First-principles data

orthorhombic CaCsFI₃Rb [Imm2] / MS-B86bl / CBM effective mass: 0.39 m₀
monoclinic O₇Sn₂Ti₂ [C2/m] / DFT (PBEsol) / CBM effective mass: 0.18 m₀
CdGa4P4Te [R3m] / r2SCAN meta-GGA / CBM effective mass: 0.14 m₀
monoclinic InSbSe₃ [P2₁/m] / r2SCAN-L / CBM effective mass: 0.21 m₀
hexagonal AuBr₂K [P6₃/mmc] / r2SCAN meta-GGA / CBM effective mass: 0.57 m₀
cubic ordered Sr₀.₅Ca₀.₅Al₂O₄ [F4̄3m] / r2SCAN+D3(BJ)-ATM / CBM effective mass: 0.37 m₀
Rb3KNa4S4 [I4mm] / AM05 / CBM effective mass: 0.29 m₀
HgGa4P4Se [R3m] / DFT (PBEsol) / CBM effective mass: 0.08 m₀